Q: What does r2SCAN give for Ca₃Zn₄Al₂ in C2/m?
A: The formation energy is -0.31 eV per atom.

Q: What does r2SCAN give for Pd₁₄BiSb in P4/mmm?
A: The formation energy is -0.17 eV per atom.